According to DFT-r2SCAN, InNi4Ga3 (space group R-3m) (+1.5% uniaxial strain along [11-20]) has a mean atomic volume of 12.9 Å^3/atom. At the SevenNet-l3i5 (machine-learned potential) level, Sr6SSe3Te2 (space group C2/m) shows a lowest zone-center optical phonon frequency (negative if imaginary) of 40.58 cm⁻¹. At the DFT-r2SCAN level, tetragonal Ba$_{4}$Ga (space group I4/m) shows an E$_{form}$ of -0.21 eV per atom. At the DFT-PBEsol level, tetragonal K$_{2}$GeCl$_{6}$ (space group I4/m) (remark: without LO-TO splitting) shows a highest optical phonon frequency at Γ of 312 cm⁻¹. According to DFT-r2SCAN, trigonal La$_{3}$Y$_{2}$LuO$_{9}$ (space group P3m1) (-1.5% equibiaxial strain in (10$\bar{1}$0)) has a c-axis lattice parameter of 17.60 Å, a D$_{calc}$ of 6.883 g/cm^3, a mean distance to the closest neighbouring atom of 2.317 Å, a shortest center-to-vertex distance in the Y coordination polyhedron of 2.245 Å and a perpendicular strain ε$_{⊥}$ along the (10$\bar{1}$0) normal of 2.186 %. At the DFT-r2SCAN level, trigonal SrCoGaO$_{6}$ (space group P312) (lattice parameters set to SrIrGaO$_{6}$ values) shows a density of states N(E) averaged over approximately E$_{F}$ ± 0.2 eV of 0.683 states/eV per atom, a spin polarization near the Fermi level of -100 % and a maximum spin magnetic moment on a single atom of 1.384 μ_B. At the PET-MAD-S 1.6 (machine-learned potential) level, tetragonal Zr$_{3}$TiO$_{8}$ (space group I$\bar{4}$2m) shows a mean atomic volume of 11.1 Å^3/atom. According to DFT-PBEsol, monoclinic BaSb$_{3}$ (space group P2$_{1}$/c) (-3.6% equibiaxial strain in (001)) has a strain energy per atom of 13.49 meV/atom and a ⟨σ$_{∥}$⟩ (tension positive) of -1.803 GPa.